{"formula": "Mg2MnWO6", "sg": "R3", "xc": "r2SCAN+U+rVV10", "calculated least direct gap [eV]": 2.43, "calculated band gap with spin-orbit coupling [eV]": 2.26}